formula; space group; system; functional; remark; ²⁹Si A-tensor principal component of least magnitude [MHz]; ²⁹Si hyperfine parameter A_2 (principal values ordered by magnitude) [MHz]; largest-magnitude principal value of the ²⁹Si hyperfine tensor [MHz]
diamond cubic Si; Fd-3m; Ge on Si's site next to interstitial H, charge 0, spin 1/2, about C3v symmetry, nucleus: Si with 1 H at 1.58 Å and 3 Si at 2.32 Å, 3.29 Å from the atom with the most spin; HSE06; "this charge is never the stable one; probably depends on the cell's size; the isotropic part lacks core polarization"; -71.6; -71.6; -128